DFT results

Task: estimate the PBE result for PdSn4 in #68.
Answer: density of states within about 0.2 eV of the Fermi level 0.336 states/eV per atom

Q: What does PBE+D3(BJ) give for ordered Cs0.5Rb0.5MgCl3 in #187?
A: The hole mass (harmonic mean over directions) is 1.804 m_e, the shear modulus (Hill average) is 6.94 GPa, the Young's modulus (Hill average) is 18.37 GPa and the energy of mixing from CsMgCl3 and RbMgCl3 in the P63/mmc structure is 2.304 meV/atom.

Q: What does AM05 give for LuNi2B2C in #139?
A: The density of states within about 0.2 eV of the Fermi level is 0.488 states/eV per atom.

Task: estimate the PBE result for ordered Ti3In0.5Al0.5C in #123.
Answer: density of states within about 0.4 eV of the Fermi level 0.661 states/eV per atom

Task: estimate the r2SCAN+rVV10 result for H2NiO2 in #164.
Answer: lattice constant a 3.114 Å and lattice constant c 4.429 Å
In the lab, it shows a = 3.12 Å (hexagonal).

Q: What does RPBE give for ScTaC2 in R-3m?
A: The density of states within about 0.2 eV of the Fermi level is 0.142 states/eV per atom.

Q: What does PBE+D3 give for hexagonal La2O2S?
A: The calculated band gap is 2.97 eV.

Q: What does LDA give for the (001) surface of GeO2 in Pa-3 (7.1 Å film)?
A: The ionization potential is 8.14 eV.

Task: estimate the PET-OMat-S (machine-learned potential) result for FeCoNi(010) surface in #44 (7.0 Å thick).
Answer: surface energy 2.50 J/m2

Q: What does LDA give for TaWTe4 in #187?
A: The density of states within about 0.4 eV of the Fermi level is 0.453 states/eV per atom.

Task: estimate the PBE result for ordered Hf0.25Ti0.75O2 in #8.
Answer: lattice constant a 10.65 Å, lattice constant b 3.873 Å, lattice constant c 7.711 Å and β of the conventional cell 111.0 °

Task: estimate the PBEsol+D3(BJ) result for the (11-20) surface of K2ClI in R-3m (11.4 Å film).
Answer: ionization potential 5.35 eV